First-principles data

At the BEEF-vdW level, orthorhombic HfTiNbGa (space group #35) shows a density of states within about 0.4 eV of the Fermi level of 1.083 states/eV per atom.
According to r²SCAN, tetragonal NbWRu₆Si₄ (space group #139) (uniaxial [001] strain of +1%, laterally clamped) has a density of states within about 0.4 eV of the Fermi level of 0.484 states/eV per atom, an energy relative to the unstrained cell of 1.764 meV/atom and a uniaxial stress, positive in tension of 4.170 GPa.
At the LDA (VWN) level, monoclinic TaPt₂S₃Se₃ (space group #8) shows a density of states within about 0.4 eV of the Fermi level of 0.427 states/eV per atom.
At the r²SCAN+D4 level, cubic Cu₃SbS₄ (space group #215) shows a density of states within about 0.4 eV of the Fermi level of 0.290 states/eV per atom.
At the HSE06 level, tetragonal MgCd₂Ir₂Ag (space group #107) shows a density of states within about 0.4 eV of the Fermi level of 0.283 states/eV per atom and an energy of mixing from Mg3Ir2Ag and Cd3Ir2Ag in the P4/mmm structure of -4.449 meV/atom.
According to r²SCAN, tetragonal Co₈Al₃C (space group #89) (in the W₈Al₃C lattice) has a density of states within about 0.4 eV of the Fermi level of 0.707 states/eV per atom, a spin polarisation near the Fermi level of -51.90 % and a largest spin moment on one atom of 1.842 μB.
According to r²SCAN-L, triclinic ordered Mo₀.₈W₀.₂ (space group #2) has a density of states within about 0.4 eV of the Fermi level of 0.627 states/eV per atom.
According to r²SCAN, tetragonal Sc₂NiZn (space group #123) has a density of states within about 0.4 eV of the Fermi level of 0.637 states/eV per atom and a highest zone-centre vibration of the computed cell of 251.6 cm⁻¹.
At the HSE06 level, orthorhombic LaPtGe (space group #43) shows a density of states within about 0.4 eV of the Fermi level of 0.494 states/eV per atom.
According to LDA, Sc2ZrInO (space group P4/mmm) has a density of states within about 0.4 eV of the Fermi level of 0.735 states/eV per atom.
According to HSE06, rhombohedral Ge₃TeSe₈ (space group #166) has a density of states within about 0.4 eV of the Fermi level of 0.173 states/eV per atom.
At the AM05 level, orthorhombic Sc₂Co₂MnFeGe₄ (space group #21) (remark: not the ground state; doubtful: the result may owe much to the strain of another method's geometry) shows a density of states within about 0.4 eV of the Fermi level of 0.954 states/eV per atom, a spin polarisation near the Fermi level of -26.41 % and a largest spin moment on one atom of 2.627 μB.
According to r²SCAN+SOC, Ba8SbAs3 (space group Amm2) has a density of states within about 0.4 eV of the Fermi level of 0.562 states/eV per atom and an energy of mixing from Ba2As and Ba2Sb in the I4/mmm structure of 8.173 meV/atom.
At the r²SCAN+rVV10 level, rhombohedral Ir₃Se₈ (space group #148) shows a density of states within about 0.4 eV of the Fermi level of 0.347 states/eV per atom.
At the PBEsol level, La2Mn4Al3GaC2 (space group I4mm) shows a density of states within about 0.4 eV of the Fermi level of 0.593 states/eV per atom, a spin polarisation near the Fermi level of -18.01 %, a shear modulus (Hill average) of 102.9 GPa, a Young's modulus (Hill average) of 248.0 GPa, a highest zone-centre vibration of the computed cell of 633.5 cm⁻¹ and a largest spin moment on one atom of 0.877 μB.
According to HSE06, CrFe2GaC (space group P4/mmm) has a density of states within about 0.4 eV of the Fermi level of 0.323 states/eV per atom, a spin polarisation near the Fermi level of -0.63 % and a largest spin moment on one atom of 2.880 μB.
At the LDA level, Pd6SnPb (space group Fm-3m) shows a density of states within about 0.4 eV of the Fermi level of 0.414 states/eV per atom.
At the r²SCAN+rVV10 level, Ge2Sn5Si (space group Cmm2) shows a density of states within about 0.4 eV of the Fermi level of 0.105 states/eV per atom.
At the PBEsol level, orthorhombic InGa₂N₂Sb (space group #44) shows a density of states within about 0.4 eV of the Fermi level of 0.216 states/eV per atom and a highest zone-centre vibration of the computed cell of 693.9 cm⁻¹.
According to r²SCAN+D3(BJ), tetragonal Ag₄Se₃ (space group #141) has a density of states within about 0.4 eV of the Fermi level of 0.350 states/eV per atom.
According to r²SCAN+SOC, MnPSe4 (space group P-1) has a density of states within about 0.4 eV of the Fermi level of 0.279 states/eV per atom, a largest spin moment on one atom of 3.015 μB and a largest orbital moment on one atom, in size of 0.024 μB.
According to MS-PBEl, LaPtSn (space group P-6m2) has a density of states within about 0.4 eV of the Fermi level of 0.552 states/eV per atom.
According to vdW-DF-cx, Ir2CuZn (space group P4mm) has a density of states within about 0.4 eV of the Fermi level of 0.731 states/eV per atom.
At the HSEsol level, cubic FeGa₂ (space group #225) (remark: not the ground state; doubtful) shows a density of states within about 0.4 eV of the Fermi level of 0.526 states/eV per atom, a shear modulus (Hill average) of 47.18 GPa, a Young's modulus (Hill average) of 127.2 GPa, a highest zone-centre vibration of the computed cell of 274.7 cm⁻¹, a Poisson's ratio (Hill average) of 0.348 and a longitudinal speed of sound in a polycrystal of 5.176 km/s.
At the vdW-DF-cx level, trigonal CMo₂ (space group #164) shows a density of states within about 0.4 eV of the Fermi level of 0.516 states/eV per atom.
According to HSE06, CrC4 (space group Pnnm) (on the lattice of CrB4) has a density of states within about 0.4 eV of the Fermi level of 0.252 states/eV per atom and a highest zone-centre vibration of the computed cell of 1472 cm⁻¹.
According to r²SCAN+rVV10, SrAg2PbGe (space group C2) has a density of states within about 0.4 eV of the Fermi level of 0.286 states/eV per atom.
According to HSE06, rhombohedral Ni₅AuSn₆ (space group #148) (-0.75% isotropic strain within the (0001) plane) has a density of states within about 0.4 eV of the Fermi level of 0.365 states/eV per atom, an energy relative to the unstrained cell of 0.963 meV/atom and a mean in-plane stress, positive in tension of -1.162 GPa.
According to PBEsol+SOC, orthorhombic IrPdO₄ (space group #65) has a density of states within about 0.4 eV of the Fermi level of 0.609 states/eV per atom, a largest spin moment on one atom of 0.178 μB and a largest orbital moment on one atom, in size of 0.045 μB.
According to r²SCAN, Sn2PbC (space group I-42d) has a density of states within about 0.4 eV of the Fermi level of 0.158 states/eV per atom and a highest zone-centre vibration of the computed cell of 489.4 cm⁻¹.
At the AM05 level, monoclinic Au₄SnPbSb₄ (space group #12) shows a density of states within about 0.4 eV of the Fermi level of 0.474 states/eV per atom.
According to HISS, monoclinic Hg₄O₂TeS (space group #8) has a density of states within about 0.4 eV of the Fermi level of 0.066 states/eV per atom.